DFT results

We ran WC on the (100) Cu₃Pt surface (space group I4/mmm) (7.4 Å film) (remark: doubtful: it includes the strain energy of another functional's geometry) and found that its surface energy is 2.20 J/m2.
We ran r²SCAN on the (101̄1) Mn₆YGe₆ surface (space group P6/mmm) (3.9 Å film) and found that its surface energy is 1.27 J/m2.
When the (010) ScSbTe₃ surface (space group Pnma) (4.2 Å film) is calculated with WC (remark: doubtful: it includes the strain energy of another functional's geometry), the surface energy is 0.37 J/m2.
When the (001) Pt₄YGe surface (space group Pmma) (20.5 Å film) is calculated with HSE (remark: doubtful: it includes the strain energy of another functional's geometry), the surface energy is 0.95 J/m2.
When the (10-10) surface of CaScSe2 (space group R-3m) (5.7 Å film) is calculated with SOGGA (remark: doubtful: it includes the strain energy of another functional's geometry), the surface energy is 1.12 J/m2.
When the (100) surface of Ba4SbTe2Br (space group I4/mmm) (13.8 Å film) is calculated with GGA-PBEsol, the surface energy is 0.30 J/m2.
We ran N12 on the (100) Al₅Co₂Hf surface (space group I4/mmm) (9.8 Å film) (remark: doubtful: it includes the strain energy of another functional's geometry) and found that its surface energy is 2.30 J/m2.
We ran GGA-PBEsol on the (100) Rh₂Mg₂Sr surface (space group P4/mbm) (7.8 Å film) and found that its surface energy is 1.45 J/m2.
When the (100) Pd₂Ca₂Sr surface (space group P4/mbm) (3.9 Å film) is calculated with WC (remark: doubtful: it includes the strain energy of another functional's geometry), the surface energy is 0.87 J/m2.
When the (001) rocksalt neptunium nitride surface (4.8 Å film) is calculated with PBEsol+SOC, the surface energy is 1.53 J/m2.
When the (100) surface of BaAgBi (space group P4/nmm) (5.0 Å film) is calculated with r2SCAN+D3(BJ)-ATM, the surface energy is 0.67 J/m2.
We ran vdW-DF-cx on the (100) NiTiGeSi surface (space group Pmn2₁) (3.8 Å film) (remark: doubtful: it includes the strain energy of another functional's geometry) and found that its surface energy is 1.61 J/m2.